Simulation summary

[GGA-PBEsol] face-centered cubic Ti, (001) surface, 6.1 Å film: γ_surf = 1.8 J/m^2 [experiment: Ti (phase not stated): mean surface energy = 1.69 J/m² (solid-vapor, at the melting point)]
[MACE-MPA-0 (machine-learned potential)] Al₂CoRu [Fm3̄m], (110) surface, 6.2 Å film: γ_surf = 2.2 J/m^2
[GGA-PBEsol] FeSe [P6₃/mmc], (101̄0) surface, 12.9 Å film: γ_surf = 0.8 J/m^2
[GGA-PBEsol] Mo₂N [R3̄m], (101̄1) surface, 12.2 Å film (remark: doubtful: it includes the strain energy of another functional's geometry): γ_surf = 2.6 J/m^2
[GGA-PBEsol] γ-P3N5 [Imm2], (100) surface, 5.2 Å film: γ_surf = 1.9 J/m^2
[LDA (VWN)] β-Sn [I4₁/amd], (110) surface, 4.2 Å film (remark: doubtful: it includes the strain energy of another functional's geometry): γ_surf = 0.6 J/m^2 [experiment: Sn (I41/amd): mean surface energy = 0.68 J/m² (polycrystal)]
[GGA-PBE] ordered Zr₀.₆Ti₀.₄C [C2/m], (010) surface, 9.2 Å film: γ_surf = 1.5 J/m^2
[GGA-PBE] Pd7Ga3 [C2/m], (010) surface, 6.2 Å film: γ_surf = 1.3 J/m^2
[GGA-PBEsol] GaGdO₃ [C2/m], (001) surface, 5.8 Å film: γ_surf = 1.4 J/m^2
[GGA-PBEsol] ClPRb₄ [Pmn2₁], (100) surface, 8.0 Å film: γ_surf = 0.2 J/m^2
[GGA-PBE] hexagonal Na3P [P63/mmc], (0001) surface, 17.5 Å film: γ_surf = 0.3 J/m^2
[GGA-PBEsol] Co₃Mn [P4/mmm], (110) surface, 7.9 Å film: γ_surf = 2.6 J/m^2
[GGA-PBEsol] W [Im-3m], (110) surface, 17.9 Å film: γ_surf = 3.5 J/m^2 [experiment: W (Im-3m): mean surface energy = 2.8 J/m² (solid-vapor surface)]
[EAM (force field)] Al [Fm-3m], (001) surface, 4.0 Å film: γ_surf = 1.1 J/m^2 [experiment: Al (Fm-3m): mean surface energy = 0.98 J/m² (crystal-vapor)]
[GGA-PBE] ZnGeAs2 [R3m], (11-20) surface, 8.0 Å film (remark: doubtful: it includes the strain energy of another functional's geometry): γ_surf = 0.5 J/m^2
[optB88-vdW] P₄Sr₃ [Fdd2], (010) surface, 4.3 Å film (remark: doubtful: it includes the strain energy of another functional's geometry): γ_surf = 0.7 J/m^2
[PET-OMAD-S (machine-learned potential)] C16 NiZr₂ [I4/mcm], (101) surface, 6.1 Å film: γ_surf = 1.8 J/m^2
[GGA-PBE] InLiO [P4/mmm], (110) surface, 10.7 Å film: γ_surf = 0.4 J/m^2
[GGA-PBEsol] F₂LaN₂V [Imma], (110) surface, 10.7 Å film: γ_surf = 0.6 J/m^2
[LDA (VWN)] orthorhombic NiGe [Pnma], (010) surface, 7.0 Å film (remark: doubtful: it includes the strain energy of another functional's geometry): γ_surf = 1.8 J/m^2
[GGA-PBE] Al₃B₂P₅ [Imm2], (100) surface, 5.4 Å film: γ_surf = 1.0 J/m^2
[WC] half-Heusler FeSbTa, (110) surface, 10.5 Å film (remark: doubtful: it includes the strain energy of another functional's geometry): γ_surf = 2.4 J/m^2
[r²SCAN] PtCu3 [Pm-3m], (111) surface, 4.3 Å film: γ_surf = 1.7 J/m^2
[PET-MAD-S 1.6 (machine-learned potential)] ThCr2Si2-type As₂BaRu₂ [I4/mmm], (101) surface, 4.0 Å film: γ_surf = 1.4 J/m^2
[GGA-PBEsol] zinc-blende GaP [F-43m], (110) surface, 7.7 Å film: γ_surf = 0.9 J/m^2 [experiment: surface energy = 1.9 J/m² (zinc-blende, (110) face)]
[PET-OMat-S (machine-learned potential)] NiPtSi₂ [Pmn2₁], (010) surface, 16.2 Å film: γ_surf = 1.6 J/m^2
[MS2] ZnSnO3 [C2/m], (100) surface, 10.4 Å film (remark: doubtful: it includes the strain energy of another functional's geometry): γ_surf = 0.9 J/m^2
[GGA-PBEsol] ordered W₀.₅Mo₀.₅Si₂ [C2/m], (100) surface, 15.7 Å film (remark: doubtful: it includes the strain energy of another functional's geometry): γ_surf = 2.7 J/m^2
[PET-OMat-S (machine-learned potential)] Al₂As₃Ga₃P₂ [R3m], (112̄0) surface, 4.0 Å film: γ_surf = 0.5 J/m^2
[r²SCAN] MnSn₂ [I4/mcm], (101) surface, 4.1 Å film (remark: doubtful: it includes the strain energy of another functional's geometry): γ_surf = 0.6 J/m^2
[PET-MAD-S 1.6 (machine-learned potential)] As₂SnZn [P3m1], (112̄0) surface, 8.4 Å film: γ_surf = 0.6 J/m^2
[optB88-vdW] Ni2GeSi [Pmn21], (100) surface, 5.1 Å film (remark: doubtful: it includes the strain energy of another functional's geometry): γ_surf = 1.8 J/m^2